| Compound | Symmetry | Method | Remark | Mixing energy relative to BaSr2CaSe4 and BaSr2CaS4 in the P2/m structure [meV atom⁻¹] |
|---|---|---|---|---|
| BaSr2CaSe3S | Pm | DFT-LDA | doubtful: it includes the strain energy of another functional's geometry | 10.93 |